| Formula | Space group | System | Theory | Remark | Extrinsic diffusion activation energy (fixed vacancy concentration) [eV] |
|---|---|---|---|---|---|
| TiSi | Pnma, orthorhombic | vacancy-assisted bismuth migration, on the Si site, paired with a V_Si, axes b < c < a | r²SCAN | this method missed its lab check; an upper bound | 2.44 |
| HfB2 | P6/mmm, hexagonal | vacancy-assisted silicon migration, substituting for Hf, as a complex with a vacant Hf site | r²SCAN | this method missed its lab check; may not be converged with the cell's size | 3.63 |
| IrSi | Pnma, orthorhombic | vacancy-assisted nickel migration, substitutional on the Ir site, paired with an Ir vacancy, b < a < c setting | PBEsol on r2SCAN geometries | the same calculation in r2SCAN missed its lab check; an upper bound | 3.03 |
| OsAl | Pm-3m | Ni migration by the vacancy mechanism, on Al's site, paired with a vacancy of Al | RPBE on r2SCAN geometries | the same calculation in r2SCAN missed its lab check; an upper bound | 3.44 |
| WSi2 | I4/mmm, tetragonal | vacancy-assisted rhenium migration, substituting for W, as a complex with a vacant W site | RPBE on r2SCAN geometries | the same calculation in r2SCAN missed its lab check; may not be converged with the cell's size; a structure wasn't relaxed in its final electronic state; an upper bound | 6.42 |
| WC | P-6m2 | Sb migration by the vacancy mechanism, on W's site, paired with a vacancy of W | r²SCAN | this method missed its lab check | 3.43 |
| TaN | P-62m | Ti migration by the vacancy mechanism, on Ta's site, paired with a vacancy of Ta | PBEsol on r2SCAN geometries | the same calculation in r2SCAN missed its lab check; may not be converged with the cell's size | 4.11 |
| RuSi | Pm-3m, cubic | vacancy-assisted antimony migration, substituting for Si, as a complex with a vacant Si site | PBEsol on r2SCAN geometries | the same calculation in r2SCAN missed its lab check | 2.25 |